Crystal; Case; Theory; Work function φ [eV]
Ni1 Pt2; (0001) thin film, thickness ≈ 13 Å, indexed as {111} in the underlying cubic cell, Rh substituted for the outermost Pt; LDA; 5.4
MoPt2-type VPt2 (001); slab thickness = 8.4 Å; r2SCAN; 5.2